Calculated properties

Ag2CuAlSn (Fmm2, No. 42); rVV10; mean interatomic distance between aluminum and its 8 nearest neighbouring atoms 2.896 angstrom